HSE06 on r2SCAN geometries run on InGaZnO4 (amorphous, low density, 5.53 g/cm³), Zn atom (bonded to 4 O; 2.49 Å from the defect) at interstitial H (charge -1; as H on metal; nearest metals Zn at 1.8 Å, In at 1.9 Å, Zn at 2.5 Å, Ga at 2.8 Å and In at 3.1 Å) (remark: such values missed their lab check; a learned potential made the glass; usually not the lowest form at this charge) finished: C_Q(⁶⁷Zn) = 22.7 MHz
RPBE run on Σ75 (7-51)[11-2] symmetric tilt grain boundary in rock-salt TiN (remark: not checked against measurements) finished: work of separation (W_sep) = 2.36 J m⁻²
PBE0-D3(BJ)//ωB97X-D3(BJ) run on gaseous BHI, name: hydridoiodoboron finished: IE_ad = 7.42 eV
r2SCAN+rVV10 on rev-vdW-DF2 geometries run on bare α-Al2O3(0001), ordered monolayer of the amine C8H19N (R-NH2 → RNH2*, R = octyl) (remark: this kind of calculation missed its lab check) finished: surface density that minimises the energy per adsorbed molecule (2.56, 3.41 and 5.11 compared) = 2.56 molecules/nm²
r2SCAN ΔSCF on r2SCAN+rVV10 geometries run on amorphous HfO2 surface with OH at an areal density of 6.7 nm⁻², I atom (bonded to Hf, and to Hf of the surface) of intact adsorbed HfI4, coverage 0.84 per nm² (remark: not checked against measurements; one small patch, and a learned potential made the glass) finished: I 3d5/2 XPS chemical shift referenced to the I atom bonded to Hf in the free HfI4 molecule = -2.74 eV, I 3d5/2 initial-state shift vs. Hf-bound I in HfI4(g) = -1.70 eV, I 3d5/2 core-level shift minus its initial-state part, relative to I bonded to Hf in gas-phase HfI4 = -1.04 eV
r2SCAN+rVV10 run on Cu monomer on Ta(100) (remark: this method missed its lab check on barriers) finished: ΔE_hop, easy direction = 0.747 eV
r2SCAN on r2SCAN+rVV10 geometries run on pristine ruthenium (0001) substrate, reacted Cr(CO)6 (split into C4CrO4 (on Ru) and 2 × CO (on Ru)), coverage 0.99 per nm² (remark: other products may be lower) finished: work function with the adsorbate present = 5.97 eV
HSE06 ΔSCF on r2SCAN+rVV10 geometries run on clean (100) surface of silicon with p(2×2) ordering of buckled dimers, Si atom (in Br3Si; bonded to 3 Br, and to Si of the surface) of reacted SiBr4 (split into Br3Si (on Si) and Br (on Si)), coverage 0.85 per nm² (remark: not checked against measurements; other products may be lower) finished: XPS chemical shift of Si 2p3/2 vs. Si bonded to 4 Br in SiBr4(g) = -2.55 eV